First-principles data

compound; symmetry; system; theory; result
ordered VSe1.5Te0.5; -; isolated sheet, -1.2% biaxial strain in its plane; DFT-PBE; "mean nearest-neighbour distance 2.524 Å; thickness between the outermost atoms 3.473 Å; minimum distance from Te to its nearest neighbors 2.710 Å; distance from Te to its farthest first-shell neighbor 2.721 Å"
Sr3Au2; R-3, #148; +1.12% shear strain between [0001] and [11-20]; DFT-PBE; "mean nearest-neighbour distance 3.225 Å; minimum distance from Au to its nearest neighbors 3.195 Å; distance from Au to its farthest first-shell neighbor 3.672 Å"
NaF; Fm-3m; on the lattice of AgF; DFT-PBEsol; "mean nearest-neighbour distance 2.440 Å; avg. NN distance at the Na site (6 neighbors) 2.440 Å"
Zr2Sn3Se10; C2/m; +3% biaxial strain in the (100) plane, other dimensions held; PBE+D3(BJ); "mean nearest-neighbour distance 2.732 Å; minimum distance from Se to its nearest neighbors 2.704 Å; distance from Se to its farthest first-shell neighbor 2.814 Å"
InAgO; P4/mmm, #123; on the lattice of InNaO; DFT-PBEsol; "mean nearest-neighbour distance 2.270 Å; avg. NN distance at the Ag site (4 neighbors) 2.366 Å"
ordered SnS0.5Se0.5; -; isolated sheet; DFT-PBEsol; "mean nearest-neighbour distance 2.624 Å; thickness between the outermost atoms 2.764 Å; lattice parameter a 4.128 Å; lattice constant b 4.221 Å; avg. NN distance at the Sn site (5 neighbors) 2.893 Å"
ordered InAs0.625Sb0.375; Pm, #6; +3% biaxial strain in the (100) plane, other dimensions held; DFT-PBE; "mean nearest-neighbour distance 2.758 Å; minimum distance from In to its nearest neighbors 2.701 Å; distance from In to its farthest first-shell neighbor 2.926 Å"
KAgIn2S4; I-4, #82; on the lattice of KAgIn2Se4; DFT-PBE; "mean nearest-neighbour distance 2.678 Å; avg. NN distance at the S site (3 neighbors) 2.667 Å"
SrZrTe6; -; isolated sheet, +0.75% biaxial strain in its plane; DFT-PBEsol; "mean nearest-neighbour distance 3.078 Å; thickness between the outermost atoms 9.104 Å; minimum distance from Zr to its nearest neighbors 2.948 Å; distance from Zr to its farthest first-shell neighbor 3.197 Å"
Nb4SiSe4; -; sheet; DFT-PBEsol; "mean nearest-neighbour distance 2.578 Å; thickness between the outermost atoms 6.944 Å; lattice parameter a 4.677 Å; lattice constant b 9.819 Å; avg. NN distance at the Se site (4 neighbors) 2.677 Å"
Pb2SiSe4; P2_1/c, #14; +3% uniaxial strain along [001], other dimensions held; DFT-r2SCAN; "mean nearest-neighbour distance 2.458 Å; minimum distance from Se to its nearest neighbors 2.273 Å; distance from Se to its farthest first-shell neighbor 2.293 Å"
lanthanum dialuminide; Fd-3m, #227; on the lattice of EuAl2; DFT-PBEsol; "mean nearest-neighbour distance 2.972 Å; avg. NN distance at the La site (16 neighbors) 3.332 Å"
Al3Ag; Pm-3m; on the lattice of Pt3Ag; DFT-PBEsol; "mean nearest-neighbour distance 2.785 Å; avg. NN distance at the Al site (12 neighbors) 2.785 Å"
CuZnGe2O6; R3, #146; on the lattice of CuZnSn2O6; DFT-PBE; "mean nearest-neighbour distance 1.935 Å; avg. NN distance at the Ge site (6 neighbors) 2.092 Å"
ordered Ta0.5Nb0.5Co2; P-6m2, #187; +2% biaxial strain in the (0001) plane, other dimensions held; DFT-PBEsol; "mean nearest-neighbour distance 2.499 Å; minimum distance from Ta to its nearest neighbors 2.758 Å; distance from Ta to its farthest first-shell neighbor 2.933 Å"
Mg2CdZnO4; Pm; +1.6% biaxial strain in the (001) plane, other dimensions held; DFT-PBEsol; "mean nearest-neighbour distance 2.012 Å; minimum distance from Zn to its nearest neighbors 1.976 Å; distance from Zn to its farthest first-shell neighbor 2.032 Å"